First-principles data

Q: What does DD-RSH-CAM give for a Fe-for-Al substitution (Fe_{Al}) in InAl₃P₄ (P-43m) (ordered phase of the alloy) (remark: this method missed its lab check on levels)?
A: The zero-phonon line (ZPL) for electron capture at q = 0 is 1.47 eV, the lattice relaxation energy for electron capture by the 0 charge state is 0.17 eV, the average phonon energy for electron capture in charge state 0 is 44 meV, the lower bound to the Huang-Rhys S factor for electron capture at a centre in charge state 0 is 3.8, the classical barrier for nonradiative electron capture in the 0 charge state is 2.49 eV and the free-to-bound emission peak (radiative electron capture, initial q = 0) is 1.30 eV.

Task: estimate the r2SCAN with HSE06 band edges result for a P interstitial (Pᵢ) in orthorhombic PbZrO₃ (remark: a lower state may be missing).
Answer: zero-phonon line (ZPL) for electron capture at q = +4 2.22 eV, lattice relaxation energy for electron capture by the +4 charge state 0.92 eV, average phonon energy for electron capture in charge state +4 64 meV, lower bound to the Huang-Rhys S factor for electron capture at a centre in charge state +4 14.4, classical barrier for nonradiative electron capture in the +4 charge state 0.46 eV and emission FWHM at room temperature for electron capture in charge state +4 0.62 eV

Task: estimate the DFT-HSE06 result for a Hf-for-Cd substitution (Hf_{Cd}) in CdTe.
Answer: zero-phonon line (ZPL) for hole capture at q = +1 1.18 eV, lattice relaxation energy for hole capture by the +1 charge state 0.28 eV, mean phonon energy Eph for capture of a hole by the +1 charge state 17 meV, lower bound on the HR factor for hole capture at charge +1 16.1, classical NMP hole-capture barrier (initial charge state +1) 0.74 eV and peak photon energy emitted if hole capture by the +1 charge state is radiative 0.90 eV

Task: estimate the DD-RSH-CAM result for a Ti interstitial (Tiᵢ) in m-ZrO₂ (remark: a lower state may be missing; this method missed its lab check on levels).
Answer: zero-phonon line (ZPL) for electron capture at q = +4 3.18 eV, lattice relaxation energy for electron capture by the +4 charge state 1.23 eV, average phonon energy for electron capture in charge state +4 74 meV, lower bound to the Huang-Rhys S factor for electron capture at a centre in charge state +4 16.6, classical barrier for nonradiative electron capture in the +4 charge state 0.77 eV and free-to-bound emission peak (radiative electron capture, initial q = +4) 1.95 eV

Task: estimate the r2SCAN+rVV10 with HSE06 band edges result for a W-for-Al substitution (W_{Al}) in Al₂SbAs (P-4m2) (ordered phase of the alloy).
Answer: zero-phonon line (ZPL) for hole capture at q = 0 0.91 eV, lattice relaxation energy for hole capture by the 0 charge state 0.20 eV, mean phonon energy Eph for capture of a hole by the 0 charge state 25 meV, lower bound on the HR factor for hole capture at charge 0 8.0, classical NMP hole-capture barrier (initial charge state 0) 0.62 eV and free-to-bound emission linewidth at room temperature (hole capture in charge state 0) 0.25 eV

Q: What does r2SCAN with HSE06 band edges give for a Mn interstitial (Mnᵢ) in MgAl₂O₄ spinel (remark: a lower state may be missing; an unsure finite-size correction)?
A: The zero-phonon line (ZPL) for electron capture at q = +3 is 4.90 eV, the lattice relaxation energy for electron capture by the +3 charge state is 1.84 eV, the average phonon energy for electron capture in charge state +3 is 74 meV, the classical barrier for nonradiative electron capture in the +3 charge state is 1.28 eV and the emission FWHM at room temperature for electron capture in charge state +3 is 0.92 eV.

Q: What does r2SCAN with HSE06 band edges give for Pd on Al's site in GaAl3P4 (P-43m) (an ordered alloy)?
A: The zero-phonon line (ZPL) for hole capture at q = -1 is 1.19 eV, the lattice relaxation energy for hole capture by the -1 charge state is 0.20 eV, the mean phonon energy Eph for capture of a hole by the -1 charge state is 34 meV, the lower bound on the HR factor for hole capture at charge -1 is 5.7, the classical NMP hole-capture barrier (initial charge state -1) is 1.25 eV and the free-to-bound emission linewidth at room temperature (hole capture in charge state -1) is 0.25 eV.

Q: What does r2SCAN with HSE06 band edges give for a Cr-for-Al substitution (Cr_{Al}) in InAlP₂ (P-4m2) (remark: this method missed its lab check on levels)?
A: The zero-phonon line (ZPL) for hole capture at q = -1 is 1.17 eV, the lattice relaxation energy for hole capture by the -1 charge state is 0.19 eV, the mean phonon energy Eph for capture of a hole by the -1 charge state is 34 meV, the lower bound on the HR factor for hole capture at charge -1 is 5.7, the classical NMP hole-capture barrier (initial charge state -1) is 1.27 eV and the free-to-bound emission linewidth at room temperature (hole capture in charge state -1) is 0.25 eV.

Q: What does DD-RSH-CAM give for a Rh-for-Zr substitution (Rh_{Zr}) in HfZrO₄ (Cmmm)?
A: The zero-phonon line (ZPL) for electron capture at q = 0 is 4.33 eV, the lattice relaxation energy for electron capture by the 0 charge state is 0.96 eV, the average phonon energy for electron capture in charge state 0 is 82 meV, the lower bound to the Huang-Rhys S factor for electron capture at a centre in charge state 0 is 11.8, the classical barrier for nonradiative electron capture in the 0 charge state is 2.96 eV and the free-to-bound emission peak (radiative electron capture, initial q = 0) is 3.37 eV.

Q: What does DD-RSH-CAM give for an Au-for-Ga substitution (Au_{Ga}) in Ga₃AlP₄ (P-43m) (ordered phase of the alloy)?
A: The zero-phonon line (ZPL) for hole capture at q = -2 is 1.25 eV, the lattice relaxation energy for hole capture by the -2 charge state is 0.18 eV, the mean phonon energy Eph for capture of a hole by the -2 charge state is 31 meV, the lower bound on the HR factor for hole capture at charge -2 is 5.9, the classical NMP hole-capture barrier (initial charge state -2) is 1.54 eV and the peak photon energy emitted if hole capture by the -2 charge state is radiative is 1.06 eV.

Q: What does r2SCAN with HSE06 band edges give for a C-for-Y substitution (C_{Y}) in beta-YF₃ (remark: this method missed its lab check on levels)?
A: The zero-phonon line (ZPL) for electron capture at q = +1 is 5.16 eV, the lattice relaxation energy for electron capture by the +1 charge state is 4.34 eV and the classical barrier for nonradiative electron capture in the +1 charge state is 0.04 eV.

Q: What does DFT-HSE06 give for Co on B's site in Al7BN8 (Cm) (an ordered alloy) (remark: this method missed its lab check on levels)?
A: The zero-phonon line (ZPL) for electron capture at q = 0 is 3.46 eV, the lattice relaxation energy for electron capture by the 0 charge state is 0.68 eV, the average phonon energy for electron capture in charge state 0 is 89 meV, the lower bound to the Huang-Rhys S factor for electron capture at a centre in charge state 0 is 7.7, the classical barrier for nonradiative electron capture in the 0 charge state is 2.82 eV and the free-to-bound emission peak (radiative electron capture, initial q = 0) is 2.77 eV.

Q: What does DFT-HSE06 give for a Pt-for-Al substitution (Pt_{Al}) in YAl₃N₄ (Cm) (ordered alloy, Wyckoff position 2a, coordinated by 4 N at an average distance of 1.95 Å)?
A: The zero-phonon line (ZPL) for electron capture at q = 0 is 1.91 eV, the lattice relaxation energy for electron capture by the 0 charge state is 0.93 eV, the average phonon energy for electron capture in charge state 0 is 51 meV, the classical barrier for nonradiative electron capture in the 0 charge state is 0.26 eV, the free-to-bound emission peak (radiative electron capture, initial q = 0) is 0.98 eV and the emission FWHM at room temperature for electron capture in charge state 0 is 0.59 eV.

Q: What does DD-RSH-CAM give for a Ni interstitial (Niᵢ) in ζ-Nb₂O₅ (remark: a lower state may be missing; this method missed its lab check on levels)?
A: The zero-phonon line (ZPL) for electron capture at q = +3 is 3.77 eV, the lattice relaxation energy for electron capture by the +3 charge state is 0.94 eV, the average phonon energy for electron capture in charge state +3 is 80 meV, the lower bound to the Huang-Rhys S factor for electron capture at a centre in charge state +3 is 11.8, the classical barrier for nonradiative electron capture in the +3 charge state is 2.12 eV and the free-to-bound emission peak (radiative electron capture, initial q = +3) is 2.83 eV.